Computed values

With transition-state theory with Eckart tunneling on ωB97M-V//ωB97X-D3(BJ), we obtain for the gas-phase reaction W(OH)Cl₄ + H₂O → W(OH)₂Cl₃ + HCl (remark: this method missed its lab check on rates; strong spin-orbit coupling is left out) a log₁₀[k∞(100 °C)/(cm³ molec⁻¹ s⁻¹)] of -14.1, a log₁₀[k∞(200 °C)/(cm³ molec⁻¹ s⁻¹)] of -14.0, a log₁₀[k∞(300 °C)/(cm³ molec⁻¹ s⁻¹)] of -13.9 and a log₁₀[k∞(400 °C)/(cm³ molec⁻¹ s⁻¹)] of -13.8. With transition-state theory with Eckart tunneling on r2SCAN-D4//ωB97X-D3(BJ), we obtain for the gas-phase silylation HfCl4 + Si2Cl6 → Hf(SiCl3)Cl3 + SiCl4 (remark: not checked against measurements) a log₁₀[k∞(100 °C)/(cm³ molec⁻¹ s⁻¹)] of -42.5, a log₁₀[k∞(200 °C)/(cm³ molec⁻¹ s⁻¹)] of -36.7, a log₁₀[k∞(300 °C)/(cm³ molec⁻¹ s⁻¹)] of -33.0 and a log₁₀[k∞(400 °C)/(cm³ molec⁻¹ s⁻¹)] of -30.2. With transition-state theory with Eckart tunneling on ωB97M-V//ωB97X-D3(BJ), we obtain for the gas-phase protolysis Ru(MeCp)2 + N2H4 → Ru(NH2NH)(MeCp) + MeCpH (MeCpH: 1-methylcyclopentadiene) (remark: this method missed its lab check on rates; part of the path wasn't followed, so the barrier may be higher) a log₁₀[k∞(100 °C)/(cm³ molec⁻¹ s⁻¹)] of -43.2, a log₁₀[k∞(200 °C)/(cm³ molec⁻¹ s⁻¹)] of -37.2, a log₁₀[k∞(300 °C)/(cm³ molec⁻¹ s⁻¹)] of -33.2 and a log₁₀[k∞(400 °C)/(cm³ molec⁻¹ s⁻¹)] of -30.4. Calculations on the homogeneous gas-phase silylation step RhCl(PF₃)₂ + SiH₂Cl₂ → Rh(SiHCl₂)(PF₃)₂ + HCl with transition-state theory with Eckart tunneling on r2SCAN-D4//ωB97X-D3(BJ) (remark: not checked against measurements; overstated, as the saddle lies below the reactants) yield a log₁₀[k∞(100 °C)/(cm³ molec⁻¹ s⁻¹)] of -12.5 and a log₁₀[k∞(200 °C)/(cm³ molec⁻¹ s⁻¹)] of -13.0. With transition-state theory with Eckart tunneling on CCSD(T)//ωB97X-D3(BJ), we obtain for the gas-phase protolysis In(CH3)3 + HN(CH3)2 → In(N(CH3)2)(CH3)2 + CH4 (remark: the same calculation in ωB97M-V missed its lab check on rates; its basis overbinds saddles with such heavy atoms, so the barrier is probably too low) a log₁₀[k∞(100 °C)/(cm³ molec⁻¹ s⁻¹)] of -21.9, a log₁₀[k∞(200 °C)/(cm³ molec⁻¹ s⁻¹)] of -20.6, a log₁₀[k∞(300 °C)/(cm³ molec⁻¹ s⁻¹)] of -19.6 and a log₁₀[k∞(400 °C)/(cm³ molec⁻¹ s⁻¹)] of -18.9. With transition-state theory with Eckart tunneling on PW6B95-D3(BJ)//ωB97X-D3(BJ), we obtain for the gas-phase reaction MoH2Cp2 + Si(NH2)4 → MoH2(NH2)Cp + Si(NH2)3(cyclo[CHCHCHCHCH]) (second reactant: a molecular model of an amino group; surface modeled: silicon nitride) (remark: not checked against measurements; another of the model's groups binds in the highest saddle, which may lie too low; a lower saddle may exist) a log₁₀[k∞(100 °C)/(cm³ molec⁻¹ s⁻¹)] of -50.0, a log₁₀[k∞(200 °C)/(cm³ molec⁻¹ s⁻¹)] of -42.8, a log₁₀[k∞(300 °C)/(cm³ molec⁻¹ s⁻¹)] of -38.0 and a log₁₀[k∞(400 °C)/(cm³ molec⁻¹ s⁻¹)] of -34.7. Calculations on the gas-phase protonolysis of (EtCp)Rh(CO)2 by CH₃SH, giving Rh(CH₃S)(CO)₂ and EtCpH (EtCpH: 1-ethylcyclopentadiene) with transition-state theory with Eckart tunneling on r2SCAN-D4//ωB97X-D3(BJ) (remark: the same calculation in ωB97M-V missed its lab check on rates; part of the path wasn't followed, so the barrier may be higher) yield a log₁₀[k∞(100 °C)/(cm³ molec⁻¹ s⁻¹)] of -23.2, a log₁₀[k∞(200 °C)/(cm³ molec⁻¹ s⁻¹)] of -20.6, a log₁₀[k∞(300 °C)/(cm³ molec⁻¹ s⁻¹)] of -19.4 and a log₁₀[k∞(400 °C)/(cm³ molec⁻¹ s⁻¹)] of -18.7. With transition-state theory with Eckart tunneling on PBE0-D3(BJ)//ωB97X-D3(BJ), we obtain for the gas-phase protolysis MoH(CH3O)Cp2 + CH3OH → Mo(CH3O)2Cp2 + H2 (remark: the same calculation in ωB97M-V missed its lab check on rates) a log₁₀[k∞(100 °C)/(cm³ molec⁻¹ s⁻¹)] of -40.4, a log₁₀[k∞(200 °C)/(cm³ molec⁻¹ s⁻¹)] of -34.8, a log₁₀[k∞(300 °C)/(cm³ molec⁻¹ s⁻¹)] of -31.1 and a log₁₀[k∞(400 °C)/(cm³ molec⁻¹ s⁻¹)] of -28.5. With transition-state theory with Eckart tunneling on PBE0-D3(BJ)//ωB97X-D3(BJ), we obtain for the gas-phase protolysis Al(CH3O)(CH3)Cl + CH3OH → Al(CH3O)2Cl + CH4 (remark: the same calculation in ωB97M-V missed its lab check on rates; overstated, as the saddle lies below the reactants) a log₁₀[k∞(100 °C)/(cm³ molec⁻¹ s⁻¹)] of -12.1, a log₁₀[k∞(200 °C)/(cm³ molec⁻¹ s⁻¹)] of -12.6, a log₁₀[k∞(300 °C)/(cm³ molec⁻¹ s⁻¹)] of -12.9 and a log₁₀[k∞(400 °C)/(cm³ molec⁻¹ s⁻¹)] of -13.1. Calculations on the gas-phase protolysis SiH(N(CH3)2)(OCH3)2 + CH3OH → Si(N(CH3)2)(OCH3)3 + H2 with transition-state theory with Eckart tunneling on PBE0-D3(BJ)//ωB97X-D3(BJ) (remark: the same calculation in ωB97M-V missed its lab check on rates) yield a log₁₀[k∞(100 °C)/(cm³ molec⁻¹ s⁻¹)] of -29.2, a log₁₀[k∞(200 °C)/(cm³ molec⁻¹ s⁻¹)] of -26.4, a log₁₀[k∞(300 °C)/(cm³ molec⁻¹ s⁻¹)] of -24.4 and a log₁₀[k∞(400 °C)/(cm³ molec⁻¹ s⁻¹)] of -23.0. Calculations on the gas-phase protolysis Pt(MeCp)(CH3)3 + CH3CH2OH → Pt(CH3CH2O)(MeCp)(CH3)2 + CH4 with transition-state theory with Eckart tunneling on PBE0-D3(BJ)//ωB97X-D3(BJ) (remark: the same calculation in ωB97M-V missed its lab check on rates) yield a log₁₀[k∞(100 °C)/(cm³ molec⁻¹ s⁻¹)] of -37.7, a log₁₀[k∞(200 °C)/(cm³ molec⁻¹ s⁻¹)] of -33.1, a log₁₀[k∞(300 °C)/(cm³ molec⁻¹ s⁻¹)] of -29.9 and a log₁₀[k∞(400 °C)/(cm³ molec⁻¹ s⁻¹)] of -27.7. With transition-state theory with Eckart tunneling on ωB97M-V//ωB97X-D3(BJ), we obtain for the gas-phase oxidative addition RhCl3 + PH3 → RhH(PH2)Cl3 (remark: this method missed its lab check on rates; a ground state's spin is unsure; spin-contaminated; a lower saddle may exist; overstated, as the saddle lies below the reactants; may be far slower at low pressure; the pair may be trapped as a complex) a log₁₀[k∞(100 °C)/(cm³ molec⁻¹ s⁻¹)] of -12.1, a log₁₀[k∞(200 °C)/(cm³ molec⁻¹ s⁻¹)] of -12.3, a log₁₀[k∞(300 °C)/(cm³ molec⁻¹ s⁻¹)] of -12.4 and a log₁₀[k∞(400 °C)/(cm³ molec⁻¹ s⁻¹)] of -12.5. With transition-state theory with Eckart tunneling on ωB97M-V//ωB97X-D3(BJ), we obtain for the gas-phase reaction MoCp2 + Si(OOH)(OSiH3)3 → MoH(OOSi(OSiH3)3)Cp2 (second reactant: a molecular model of a hydroperoxide; surface modeled: silica) (remark: not checked against measurements; needs a change of spin, so may be far slower; another path, which needs no crossing of spins, may set the rate) a log10 k (k in cm³ molecule⁻¹ s⁻¹, 100 °C, singlet path, high-pressure limit) of -20.6, a log10 k (k in cm³ molecule⁻¹ s⁻¹, 200 °C, singlet path, high-pressure limit) of -20.0, a log10 k (k in cm³ molecule⁻¹ s⁻¹, 300 °C, singlet path, high-pressure limit) of -19.6 and a log10 k (k in cm³ molecule⁻¹ s⁻¹, 400 °C, singlet path, high-pressure limit) of -19.3. Calculations on the gas-phase ligand exchange Ti(CH₃CH(CH₃)O)4 + SiH₂Cl₂ → Ti(CH₃CH(CH₃)O)3Cl + SiH₂ClOCH(CH₃)₂ with transition-state theory with Eckart tunneling on PW6B95-D3(BJ)//ωB97X-D3(BJ) (remark: not checked against measurements; overstated, as the saddle lies below the reactants) yield a log₁₀[k∞(100 °C)/(cm³ molec⁻¹ s⁻¹)] of -16.7, a log₁₀[k∞(200 °C)/(cm³ molec⁻¹ s⁻¹)] of -16.6, a log₁₀[k∞(300 °C)/(cm³ molec⁻¹ s⁻¹)] of -16.5 and a log₁₀[k∞(400 °C)/(cm³ molec⁻¹ s⁻¹)] of -16.4. With transition-state theory with Eckart tunneling on r2SCAN-D4//ωB97X-D3(BJ), we obtain for the gas-phase protolysis PtCl2(CO)2 + HBr → PtBrCl(CO)2 + HCl (remark: the same calculation in ωB97M-V missed its lab check on rates) a log₁₀[k∞(100 °C)/(cm³ molec⁻¹ s⁻¹)] of -19.1, a log₁₀[k∞(200 °C)/(cm³ molec⁻¹ s⁻¹)] of -17.9, a log₁₀[k∞(300 °C)/(cm³ molec⁻¹ s⁻¹)] of -17.0 and a log₁₀[k∞(400 °C)/(cm³ molec⁻¹ s⁻¹)] of -16.4. Calculations on the gas-phase silylation Cu(dmap)2 + Si2H6 → Cu(SiH3)(dmap) + SiH3OCH(CH2N(CH3)2)(CH3) (dmap: 1-dimethylamino-2-propoxide) with transition-state theory with Eckart tunneling on PW6B95-D3(BJ)//ωB97X-D3(BJ) (remark: not checked against measurements) yield a log₁₀[k∞(100 °C)/(cm³ molec⁻¹ s⁻¹)] of -19.6, a log₁₀[k∞(200 °C)/(cm³ molec⁻¹ s⁻¹)] of -18.8, a log₁₀[k∞(300 °C)/(cm³ molec⁻¹ s⁻¹)] of -18.2 and a log₁₀[k∞(400 °C)/(cm³ molec⁻¹ s⁻¹)] of -17.8. With transition-state theory with Eckart tunneling on PW6B95-D3(BJ)//ωB97X-D3(BJ), we obtain for the gas-phase reaction SiHCl₃ + PH₃ → PH₂SiCl₃ + H₂ (remark: the same calculation in ωB97M-V missed its lab check on rates) a log₁₀[k∞(100 °C)/(cm³ molec⁻¹ s⁻¹)] of -44.0, a log₁₀[k∞(200 °C)/(cm³ molec⁻¹ s⁻¹)] of -37.8, a log₁₀[k∞(300 °C)/(cm³ molec⁻¹ s⁻¹)] of -33.6 and a log₁₀[k∞(400 °C)/(cm³ molec⁻¹ s⁻¹)] of -30.6. Calculations on the gas-phase abstraction Nb((CH3)3CN)(N(CH3)2)3 + CH3 → Nb(CH3C(CH2)(CH3)N)(N(CH3)2)3 + CH4 with transition-state theory with Eckart tunneling on r2SCAN-D4//ωB97X-D3(BJ) (remark: not checked against measurements) yield a log₁₀[k∞(100 °C)/(cm³ molec⁻¹ s⁻¹)] of -17.5, a log₁₀[k∞(200 °C)/(cm³ molec⁻¹ s⁻¹)] of -16.6, a log₁₀[k∞(300 °C)/(cm³ molec⁻¹ s⁻¹)] of -16.0 and a log₁₀[k∞(400 °C)/(cm³ molec⁻¹ s⁻¹)] of -15.5. Calculations on the ligand-exchange reaction TaI₅ + Al(N(CH₃)₂)3 → Ta(N(CH₃)₂)I4 + Al(N(CH₃)₂)2I in the gas phase with transition-state theory with Eckart tunneling on PW6B95-D3(BJ)//ωB97X-D3(BJ) (remark: not checked against measurements; in ωB97M-V at 300 °C it's limited by collisions, so only an upper bound; one step's saddle wasn't found in DFT; overstated, as the saddle lies below the reactants) yield a log₁₀[k∞(100 °C)/(cm³ molec⁻¹ s⁻¹)] of -9.7, a log₁₀[k∞(200 °C)/(cm³ molec⁻¹ s⁻¹)] of -9.7, a log₁₀[k∞(300 °C)/(cm³ molec⁻¹ s⁻¹)] of -9.7 and a log₁₀[k∞(400 °C)/(cm³ molec⁻¹ s⁻¹)] of -10.1. Calculations on the gas-phase reaction PtClI(CO)₂ + HI → PtI₂(CO)₂ + HCl with transition-state theory with Eckart tunneling on r2SCAN-D4//ωB97X-D3(BJ) (remark: the same calculation in ωB97M-V missed its lab check on rates) yield a log₁₀[k∞(100 °C)/(cm³ molec⁻¹ s⁻¹)] of -19.5, a log₁₀[k∞(200 °C)/(cm³ molec⁻¹ s⁻¹)] of -18.3, a log₁₀[k∞(300 °C)/(cm³ molec⁻¹ s⁻¹)] of -17.5 and a log₁₀[k∞(400 °C)/(cm³ molec⁻¹ s⁻¹)] of -16.9. With transition-state theory with Eckart tunneling on r2SCAN-D4//ωB97X-D3(BJ), we obtain for the gas-phase ligand exchange Ga(CH3)3 + GeH4 → GaH(CH3)2 + GeH3CH3 (remark: not checked against measurements) a log₁₀[k∞(100 °C)/(cm³ molec⁻¹ s⁻¹)] of -31.2, a log₁₀[k∞(200 °C)/(cm³ molec⁻¹ s⁻¹)] of -27.5, a log₁₀[k∞(300 °C)/(cm³ molec⁻¹ s⁻¹)] of -25.0 and a log₁₀[k∞(400 °C)/(cm³ molec⁻¹ s⁻¹)] of -23.2. With transition-state theory with Eckart tunneling on PW6B95-D3(BJ)//ωB97X-D3(BJ), we obtain for the exchange reaction WO₂Cl₂(g) + SiH(CH₃)₃(g) → WH(O)₂Cl(g) + SiCl(CH₃)₃(g) (remark: not checked against measurements) a log₁₀[k∞(100 °C)/(cm³ molec⁻¹ s⁻¹)] of -25.0, a log₁₀[k∞(200 °C)/(cm³ molec⁻¹ s⁻¹)] of -22.9, a log₁₀[k∞(300 °C)/(cm³ molec⁻¹ s⁻¹)] of -21.5 and a log₁₀[k∞(400 °C)/(cm³ molec⁻¹ s⁻¹)] of -20.5. Calculations on the exchange reaction InF₃(g) + SiH(CH₃)₃(g) → InHF₂(g) + SiF(CH₃)₃(g) with transition-state theory with Eckart tunneling on PBE0-D3(BJ)//ωB97X-D3(BJ) (remark: not checked against measurements; overstated, as the saddle lies below the reactants) yield a log₁₀[k∞(100 °C)/(cm³ molec⁻¹ s⁻¹)] of -10.7, a log₁₀[k∞(200 °C)/(cm³ molec⁻¹ s⁻¹)] of -11.5, a log₁₀[k∞(300 °C)/(cm³ molec⁻¹ s⁻¹)] of -12.0 and a log₁₀[k∞(400 °C)/(cm³ molec⁻¹ s⁻¹)] of -12.3. With transition-state theory with Eckart tunneling on r2SCAN-D4//ωB97X-D3(BJ), we obtain for the homogeneous gas-phase silylation step Mo(CH₂CHCH₂)₄ + Si₂H₆ → Mo(CH₂CHCH₂)₃(SiH₃) + SiH₃CH₂CHCH₂ (remark: not checked against measurements; part of the path wasn't followed, so the barrier may be higher) a log₁₀[k∞(100 °C)/(cm³ molec⁻¹ s⁻¹)] of -43.2, a log₁₀[k∞(200 °C)/(cm³ molec⁻¹ s⁻¹)] of -37.2, a log₁₀[k∞(300 °C)/(cm³ molec⁻¹ s⁻¹)] of -33.3 and a log₁₀[k∞(400 °C)/(cm³ molec⁻¹ s⁻¹)] of -30.5.